Simulation summary

Crystal & Symmetry & Case & Theory & Remark & Result \\
\hline
indium(II) sulfide & Pnnm, no. 58 & ε = +3% along [100], all other strain components zero & HSE & - & average distance from each atom to its closest neighbor 2.521 Å; smallest first-neighbour distance of indium 2.521 Å; maximum first-shell bond length around indium 2.813 Å \\
Pd12In3Sn & P4/mmm & on the lattice of Ag12In3Sn & r²SCAN & - & average distance from each atom to its closest neighbor 2.953 Å; mean bond length between the Pd site and its 12 nearest neighbours 2.968 Å \\
monoclinic barium bismuth oxide & C2/m, no. 12 & shear strain of +3.6% between the [010] and [100] directions & r²SCAN & - & average distance from each atom to its closest neighbor 2.266 Å; smallest first-neighbour distance of barium 2.717 Å; maximum first-shell bond length around barium 2.939 Å \\
AgSn$_2$Sb & R$\bar{3}$m, no. 166 & -1.5% biaxial strain in (0001), no Poisson relaxation & r²SCAN & - & average distance from each atom to its closest neighbor 2.905 Å; smallest first-neighbour distance of silver 2.865 Å; maximum first-shell bond length around silver 2.865 Å \\
Ta2Ru & C2/m & +2.4% uniaxial strain along [100], other dimensions held & r²SCAN & - & average distance from each atom to its closest neighbor 2.691 Å; smallest first-neighbour distance of ruthenium 2.680 Å; maximum first-shell bond length around ruthenium 3.365 Å \\
Sc$_2$AgLi & Cmcm, no. 63 & fixed Sc$_2$AgZn cell & r²SCAN & - & average distance from each atom to its closest neighbor 2.889 Å; mean bond length between the Li site and its 14 nearest neighbours 3.117 Å \\
Ca$_2$Ir$_4$InGe$_3$ & P$\bar{4}$m2, no. 115 & ε = -3.6% along [001], all other strain components zero & r²SCAN & - & average distance from each atom to its closest neighbor 2.586 Å; smallest first-neighbour distance of calcium 3.191 Å; maximum first-shell bond length around calcium 3.360 Å \\
ZnHgSSe & P3m1 & -4.5% biaxial strain in the (10-10) plane, other dimensions held & GGA-PBEsol & - & average distance from each atom to its closest neighbor 2.338 Å; smallest first-neighbour distance of mercury 2.467 Å; maximum first-shell bond length around mercury 2.546 Å \\
Mn2NiO8 & P-3 & spins up-up-down & rev-vdW-DF2 & - & average distance from each atom to its closest neighbor 1.649 Å \\
CeLi$_2$In & P4/mmm, no. 123 & shear strain of +3% between the [001] and [100] directions & r²SCAN & doubtful: the cell may not be fully relaxed & average distance from each atom to its closest neighbor 2.891 Å; smallest first-neighbour distance of indium 2.845 Å \\
VPt$_4$Ge$_3$ & I4/mmm, no. 139 & fixed VRu$_4$Ge$_3$ cell & GGA-PBEsol & - & average distance from each atom to its closest neighbor 2.565 Å; mean bond length between the Pt site and its 8 nearest neighbours 2.592 Å \\
MgPb$_3$Sn$_2$S$_6$ & P3m1, no. 156 & fixed MgPb$_3$Sn$_2$Se$_6$ cell & r²SCAN & doubtful: two programs disagree under PBEsol & average distance from each atom to its closest neighbor 2.818 Å \\